Simulation summary

- a shorted capacitor of polar (Pca21) Hf0.5Zr0.5O2 (001) between Ti-ended TiN(111) electrodes, 8 cation planes thick, ordered alloy, rock-salt TiN strained to fit the film, single domain, polarization counted from cubic fluorite, with Sn in place of all the outermost cations at its top interface, polarized away from the top interface, at the interface that the polarization points toward: r2SCAN+rVV10 (remark: not checked against measurements; an interface reacted; the film became distorted at an interface; the film reconstructed here) 2D density of O(film)···Ti(electrode) close contacts 22.7 per nm², minimum distance between O in the film and Ti in the electrode 2.08 angstrom, mean interfacial bond length between film O and electrode Ti 2.18 angstrom, 2D density of Hf(film)···Ti(electrode) close contacts 11.4 per nm², minimum distance between Hf in the film and Ti in the electrode 2.88 angstrom, mean interfacial bond length between film Hf and electrode Ti 3.22 angstrom